- CsCoO₂ (P2₁2₁2₁, No. 19): HSE06 formation energy -1.39 eV per atom
- Ge₃MoSe₆ (P1, No. 1): r²SCAN+rVV10 density 5.19 g/cm³, energy above competing phases 22 meV/atom, cohesive energy 3.83 eV/atom